Simulation summary

## (La, P)-codoped t-Hf0.5Zr0.5O2 (P42/nmc) with dopants on 3.12% and 3.12% of cation sites, respectively, zero pressure, one Hf15Zr15LaPO64 SQS
DFT (PBEsol) results
remark: not checked against measurements
shortest pseudocubic lattice parameter: 5.076 Å
intermediate-length cell edge in the pseudocubic setting: 5.082 Å
long-axis lattice parameter of the pseudocubic cell: 5.191 Å

## ZrO2 in the antipolar Pbca phase with Mg substituting on 3.12% of cation sites and O-site vacancies on 1.56% (compensating) plus 1.56% (uncompensated) of O sites, zero pressure, one Zr31MgO62 SQS
DFT (LDA) results
remark: not checked against measurements
shortest pseudocubic lattice parameter: 4.982 Å
intermediate-length cell edge in the pseudocubic setting: 5.033 Å
long-axis lattice parameter of the pseudocubic cell: 5.197 Å

## Hf0.5Zr0.5O2 in the antipolar Pbca structure, dual-substituted on the cation sublattice with 9.38% Sc and 9.38% V, zero pressure, one Hf13Zr13Sc3V3O64 SQS
DFT (r2SCAN) results
remark: not checked against measurements
shortest pseudocubic lattice parameter: 4.983 Å
intermediate-length cell edge in the pseudocubic setting: 5.054 Å
long-axis lattice parameter of the pseudocubic cell: 5.215 Å

## Sr-doped monoclinic Hf0.5Zr0.5O2 (P21/c) with 3.12% of cation sites doped, charge-compensating O vacancies on 1.56% of O sites and uncompensated O vacancies on a further 1.56%, zero pressure, one Zr16Hf15SrO62 SQS
hybrid DFT (HSE06) results
remark: not checked against measurements
shortest pseudocubic lattice parameter: 5.144 Å
intermediate-length cell edge in the pseudocubic setting: 5.199 Å
long-axis lattice parameter of the pseudocubic cell: 5.313 Å